Al₄AsPSb₂ (Pm)
functional: rSCAN
remark: doubtful: it includes the strain energy of another functional's geometry
Al₂AsSb–Al₂PSb mixing energy (Pmn21 endmembers as reference): 1.544 meV/atom